First-principles data

[DD-r2SCAN] gallium antimonide, gallium vacancy, net spin 1 μB at charge -2 and 0 μB at charge -3 (remark: depends on the cell's size): transition level above valence band (-2/-3) = 0.46 eV, transition level below conduction band (-2/-3) = 0.25 eV
[HSEsol] α-quartz SiO2 (space group P3221), vacancy of O next to a vacancy of Si, in its lowest form at each charge (remark: not checked against measurements): transition level above valence band (0/-1) = 3.94 eV
[G0W0 from r2SCAN + r2SCAN relaxation energies] cubic Sc2O3 (space group Ia-3), Re on Sc's site, on the 8a site with 6 O neighbours at a mean 2.12 Å (remark: spin-orbit coupling matters here, and is left out; less sure for a partly filled d or f shell; a charge may not be stable; the host's gap may be too narrow; not converged with the cell's size; not checked against measurements): transition level above valence band (-1/-2) = 5.51 eV
[DFT-r2SCAN] interstitial Ge in a-Si:H with 10 at.% H, mean over cells' lowest sites (remark: not checked against measurements; a learned potential made the glass; charge or spin leaves the guest in some cells; a charge between them is left out, as it didn't stay on the guest): transition level above valence band (+2/0) = 0.15 eV
[DFT-HSE06] tantalum(V) nitride (space group Cmcm), interstitial palladium atom (remark: a lower state may be missing; less sure for a partly filled d or f shell; a charge may not be stable; this method missed its lab check): transition level above valence band (+2/+1) = 1.33 eV, transition level below conduction band (+2/+1) = 0.94 eV, transition level above valence band (+1/0) = 1.38 eV, transition level below conduction band (+1/0) = 0.89 eV
[DD-RSH-CAM] tungsten trioxide (space group P2₁/c), interstitial iron atom (remark: a lower state may be missing; a less sure level; less sure for a partly filled d or f shell; an unsure finite-size correction; a charge may not be stable; this method missed its lab check): transition level above valence band (+6/+3) = 1.15 eV, transition level below conduction band (+6/+3) = 2.71 eV
[DD-RSH-CAM] MgZn7Se8 (space group F-43m), Ag on Zn's site, an ordered alloy, on the 4b site with 4 Se neighbours at a mean 2.47 Å (remark: less sure for a partly filled d or f shell; this method missed its lab check): transition level above valence band (0/-1) = 0.79 eV, transition level below conduction band (0/-1) = 2.41 eV
[r2SCAN with HSE06 band edges] ordered Hf₀.₅Zr₀.₅O₂ (space group P-1), interstitial silver atom, an ordered alloy (remark: a lower state may be missing; less sure for a partly filled d or f shell; the carriers may be the host's own; an unsure finite-size correction; the host's gap may be too narrow): transition level above valence band (+3/+2) = 1.29 eV, transition level below conduction band (+3/+2) = 4.09 eV
[DFT-r2SCAN] gallium nitride, iron dopant on a gallium site paired with a cadmium dopant on a gallium site, in its lowest form at each charge (remark: its two charges lie on unlike sites or axes; not checked against measurements): transition level above valence band (0/-1) = 0.74 eV, pressure coefficient of the transition level's height above the valence band (0/-1) = 9 meV/GPa, pressure coefficient of the transition level's depth below the conduction band (0/-1) = 26 meV/GPa
[DFT-r2SCAN] zinc oxide, zinc vacancy paired with an indium dopant on a zinc site, net spin 2 μB at charge +1 and 1 μB at charge 0 (remark: one charge would lose its carrier to a band; depends on the cell's size; this method missed its lab check): transition level above valence band (+1/0) = -0.13 eV, transition level below conduction band (+1/0) = 1.39 eV
[G0W0 from r2SCAN + r2SCAN+rVV10 relaxation energies] zinc-blende CdTe (space group F-43m), C on Cd's site (remark: spin-orbit coupling matters here, and is left out; a charge may not be stable; not converged with the cell's size; not checked against measurements): transition level above valence band (+2/+1) = 0.49 eV
[DFT-HSE06] monoclinic gallium oxide, zinc dopant on a gallium site paired with a carbon dopant on an oxygen site, in its lowest form at each charge (remark: not checked against measurements): transition level above valence band (+3/0) = 2.93 eV, pressure coefficient of the transition level's height above the valence band (+3/0) = -1 meV/GPa, pressure coefficient of the transition level's depth below the conduction band (+3/0) = 47 meV/GPa
[r2SCAN with HSE06 band edges] normal spinel magnesium aluminate, interstitial titanium atom (remark: a lower state may be missing; less sure for a partly filled d or f shell; the host's gap may be too narrow): transition level above valence band (+2/+1) = 6.18 eV, transition level below conduction band (+2/+1) = 1.00 eV, transition level above valence band (+1/0) = 6.92 eV, transition level below conduction band (+1/0) = 0.26 eV
[DFT-HSE06] zinc orthostannate (space group P4₁22), indium dopant on a tin site (remark: the host's gap may be too narrow; not checked against measurements): transition level above valence band (+1/-1) = 0.72 eV, transition level below conduction band (+1/-1) = 2.59 eV
[DD-r2SCAN] silicon, antimony at a substitutional site paired with gold at a substitutional site, in its lowest form at each charge (remark: the spin is unsure): transition level above valence band (0/-1) = 0.74 eV, pressure coefficient of the transition level's height above the valence band (0/-1) = 5 meV/GPa, pressure coefficient of the transition level's depth below the conduction band (0/-1) = -22 meV/GPa
[DFT-HSE06] silicon carbodiimide nitride (space group Aea2), tungsten dopant on a carbon site (remark: spin-orbit coupling matters here, and is left out; less sure for a partly filled d or f shell; the carriers may be the host's own; a charge may not be stable; the host's gap may be too narrow): transition level above valence band (-2/-3) = 5.07 eV, transition level below conduction band (-2/-3) = 0.71 eV